Simulation summary

[r2SCAN meta-GGA] amorphous In-Ga oxide (In:Ga = 2:1), O atom (bonded to 1 In and 2 Ga; 2.56 Å from the defect) at an O vacancy holding two H (charge 0; as two H on metals; the missing O was bonded to 4 In; nearest metals In at 2.2 Å, In at 2.2 Å, In at 2.3 Å, In at 2.4 Å and Ga at 3.7 Å) (remark: not checked against measurements; a learned potential made the glass; with the core hole its sign may differ): initial-state O 1s binding energy relative to the average for oxygen in the defect-free film = 0.07 eV, initial-state ΔBE(O 1s) vs. the same atom without the defect = -0.06 eV
[r2SCAN + T-matrix and Boltzmann transport] GaSb, Hf atom occupying a Ga lattice site, q = +1, n_def = 1 × 10²⁰ cm⁻³, no scattering by free carriers (remark: this method missed its lab check on dopants that give free carriers; the defect's scattering is probably a little low): κL (300 K, defect IFC perturbation only) = 16.8 W/(m K)
[DFT (PBEsol)] bare α-Al₂O₃(0001) slab, band of the antisymmetric deformation of CH3 bonded to Si (mixed with the umbrella of CH3 bonded to N; antisymmetric deformation of CH3 bonded to N; 5 modes per cell) at the reacting site after the step SiMe2(NMe2)2 → SiMe2(NMe2)* + NMe2*, cell area 1.4 nm² (remark: not checked against measurements; other bonds also changed, which the equation doesn't show; the product may have lower forms; rough, from few k-points): IIR per cell (in-plane, x + y) = 24 km/mol
[HSE06-D3(BJ)//r2SCAN+rVV10] amorphous SiO2 with 4.1 OH per nm², reaction O-H* + Zr(NMe2)4 → O-Zr(NMe2)3* + HNMe2 (first ligand exchange), 1.45 nm² cell (remark: one patch of a glass that a learned potential made; other bonds change too; the saddle covers only a later part of the step): calculated gap between the highest occupied and lowest unoccupied levels of the thin slab at the transition state (surface states included) = 3.83 eV
[r2SCAN+rVV10//rev-vdW-DF2] CFO on the (111) surface of platinum (remark: the same calculation in rev-vdW-DF2 missed its lab check): formation energy referenced to gas-phase H₂O, CH₄, HF and H₂ = 1.85 eV
[ωB97X-D3(BJ)] gaseous Al(C2H5)2(PH2): magnitude of the dipole moment = 1.65 D
[RPBE//rev-vdW-DF2] dissociation of adsorbed Al(CH₃CH(CH₂)CH₃)Cl into adsorbed AlCl and CH₃CH(CH₂)CH₃ on Al-terminated NiAl(100) (remark: the saddle has no imaginary mode on a rigid slab; the barrier may be too low, as DFT didn't follow the whole path): activation energy from the adsorbed reactant = 0.43 eV
[HSE06 hybrid DFT] beta-Ga2O3 in C2/m, Zn on Ga's site next to interstitial H, charge +1, spin 1/2, on the Ga site with 4 O at a mean 1.84 Å, about C1 symmetry, nucleus: Ga with 4 O at 1.81 to 1.91 Å, 1.91 Å from the atom with the most spin (remark: the isotropic part lacks core polarization): gallium-69 contact hyperfine constant = -65.2 MHz, dipolar hyperfine coupling T(⁶⁹Ga) (A∥ = A_iso + 2T) = -1.01 MHz
[ωB97X-D3(BJ)] transition state of the gas-phase protolysis Pt(MeCp)(CH3)3 + (CH3)3CNH2 → Pt((CH3)3CNH)(MeCp)(CH3)2 + CH4, on the singlet potential energy surface: length of the Pt-C bond being cleaved = 2.37 angstrom, Mayer bond order of the scissile platinum–carbon bond = 0.46, length of the H-N bond being cleaved = 1.39 angstrom, Mayer bond order of the scissile hydrogen–nitrogen bond = 0.29, r(Pt–N) for the bond being formed = 2.11 angstrom, MBO(Pt···N) for the bond being formed = 0.58
[PBEsol ΔSCF on r2SCAN+rVV10 geometries] TiSi₂(001) (Strukturbericht C54, clean surface), C atom (bonded to 2 F, and to 2 Si and 2 Ti of the surface) of intact adsorbed CF2, adsorbate coverage of 0.64 per nm² (remark: not checked against measurements; the thin slab distorts; the surface is metastable, as it has a lower form; at best metastable, as a reacted form is lower): XPS chemical shift of C 1s vs. C bonded to 2 F in CF₂(g) (adsorbate-free surface work function added) = -7.05 eV
[r2SCAN meta-GGA] Sn at the Ir(111)/TiN(111) coincidence interface with Ti-terminated TiN, one solute per 1.02 nm² of interface, lattice-matched at 16:13 surface cells with a 13.9° twist, mismatch strain of 0.8% and 0.8% taken up by TiN (remark: not checked against measurements; an idealized interface, with no sites tried inside the TiN; the conductor would break within itself first): fracture-surface segregation energy of a solute in Ir, from a bulk substitutional site to the Ir fracture surface, negative if bound = -2.31 eV
[r2SCAN meta-GGA] zinc blende GaN co-doped with 4.17% Li and 4.17% Ta on the cation sites, fully relaxed Ga₄₄Li₂Ta₂N₄₈ supercell, one special quasi-random structure (remark: not checked against measurements): energy relative to the wurtzite phase = 46.0 meV per formula unit